Simulation summary

| Crystal | System | Method | Remark | In 3d BE shift vs. mean In BE of the defect-free film [eV] |
|---|---|---|---|---|
| amorphous In2O3 (a-In2O3) | In atom (with a share of the trapped electrons; neighbours O at 2.07, 2.12, 2.17 and 2.50 Å; nearest metal In at 2.89 Å; 1.9 Å from the defect) at an O vacancy with one H 3.3 Å away (charge -1; as H on metal; the missing O was bonded to 3 In; the metals nearest to the vacant site are In at 1.4 Å, In at 1.9 Å, In at 2.3 Å, In at 3.1 Å and In at 3.8 Å) | HSE06 ΔSCF on r²SCAN geometries | not checked against measurements; a learned potential made the glass; metals trap two of the electrons, and in HSE06 such forms are almost never as stable as charge +1; without the cell's charged background, about 0.2 eV higher per unit of positive charge | -0.40 |
| In-Ga-Zn oxide (amorphous, 10:1:1 metal atomic ratio) | In atom (neighbours O at 2.05, 2.09, 2.14, 2.18, 2.23 and 2.26 Å; nearest metal In at 3.06 Å; 2.78 Å from the defect) at interstitial H (charge +1; as a hydroxyl; nearest metals Zn at 2.5 Å, In at 2.7 Å, In at 2.8 Å, In at 2.8 Å and In at 3.4 Å) | LAK ΔSCF on r²SCAN geometries | not checked against measurements; a learned potential made the glass; without the cell's charged background, about 0.2 eV higher per unit of positive charge | -0.37 |
| In-Ga-Zn oxide (amorphous, 2:3:1 metal atomic ratio) | In atom (with a share of the trapped electrons; neighbours O at 2.09, 2.24, 2.32, 2.36 and 2.43 Å; nearest metal Ga at 2.66 Å; 1.85 Å from the defect) at an O vacancy (charge 0; the missing O was bonded to 2 In and 2 Ga; nearest metals Ga at 1.6 Å, In at 1.8 Å, In at 2.5 Å, Ga at 2.8 Å and Zn at 2.9 Å) | HSE06 ΔSCF on r²SCAN geometries | not checked against measurements; a learned potential made the glass | -0.13 |
| amorphous In-Ga mixed oxide with a molar In-to-Ga ratio of 2:1 | In atom (with a share of the trapped electrons; neighbours O at 2.12, 2.14, 2.20, 2.24 and 2.36 Å; nearest metal Ga at 3.08 Å; 2.83 Å from the defect) at interstitial H (charge -1; as a hydroxyl; nearest metals In at 2.5 Å, Ga at 2.7 Å, In at 2.8 Å, In at 2.8 Å and Ga at 2.9 Å) | LAK ΔSCF on r²SCAN geometries | not checked against measurements; a learned potential made the glass; it may ionize in a larger cell; metals trap two of the electrons, and in HSE06 such forms are almost never as stable as charge +1; includes a lasting rearrangement of the glass; without the cell's charged background, about 0.2 eV higher per unit of positive charge | -0.19 |